MgBe2Te3 [Cc] by G0W0 with spin-orbit coupling -> computed band gap 3.12 eV
tetragonal HfO2(100) on top of orthorhombic YF3(010) by r2SCAN+rVV10 with HSE06 band edges -> valence offset (film less substrate) 2.42 eV, conduction offset (film less substrate) -1.59 eV
Ni(111) on ZnTiO3(10−14) by r2SCAN+rVV10 with HSE06 band edges -> electron barrier 1.56 eV
amorphous Pr0.6Al0.4O1.5 on a GaN substrate by dielectric-dependent PBE0 (remark: a learned potential made the glass; 4f levels left out) -> computed insulator gap 5.75 eV
tetragonal AuI(001) with a h-YInO3(10-10) overlayer by r2SCAN+rVV10 -> work of separation 0.340 J/m², shortest distance across 3.04 Å, interface dipole -0.0889 eV
P2/c ZnWO4(110) on P42/nmc ZrO2(001) by r2SCAN+rVV10 with HSE06 band edges -> valence offset (film less substrate) 0.260 eV, conduction offset (film less substrate) -1.08 eV
Ca2SnO4 [Pbam] by HSE06 with spin-orbit coupling where it matters, at 300 K -> density-of-states mass of the electrons in HSE06 0.39 mₑ
Ag(111) on SrO-terminated SrTiO3(001) by r2SCAN+rVV10 (remark: this method failed a lab check: a work of adhesion's change between two substrates) -> work of separation 0.670 J/m², work of adhesion (at most twice the metal's surface energy) 0.670 J/m², contact angle 117 degrees
cubic TiN(100) with a cubic YMg(100) overlayer, coincidence cell 2 by r2SCAN+rVV10 -> work of separation 1.81 J/m², shortest distance across 2.36 Å, contact potential 0.216 eV
cubic Xe(100) on top of β-SiB3(100), coincidence cell 2 by r2SCAN+rVV10 with HSE06 band edges -> valence offset (film less substrate) -2.70 eV, conduction offset (film less substrate) 2.08 eV
CsCl-type NdCd(110) deposited on cubic Cu3VS4(110) by r2SCAN+rVV10 with HSE06 band edges (remark: this method failed a lab check: a barrier's change between two metals on one substrate; 4f levels left out) -> electron barrier 0.447 eV, hole barrier 1.55 eV
kesterite Cu2ZnSnS4(100) with an orthorhombic MgGeN2(010) overlayer by r2SCAN+rVV10 -> work of separation 1.14 J/m², shortest distance across 1.70 Å, interface dipole -0.859 eV
pyrite-type PdSb2(100) with a cubic TiN(100) overlayer by r2SCAN+rVV10 -> work of separation 1.07 J/m², shortest distance across 2.84 Å, contact potential -1.82 eV
tetragonal Ba2PbO4(001) on top of cubic SrZrO3(100) by r2SCAN+rVV10 with HSE06 band edges -> valence offset (film less substrate) -0.0993 eV, conduction offset (film less substrate) -2.54 eV
cubic BaMoO3(110) deposited on orthorhombic LaScO3(100) by r2SCAN+rVV10 with HSE06 band edges (remark: this method failed a lab check: a barrier's change between two metals on one substrate) -> electron barrier 2.16 eV, hole barrier 3.68 eV
SnSe2 on TiNBr by r2SCAN+rVV10 with HSE06 band edges -> electron barrier from the lower sheet into the upper 0.285 eV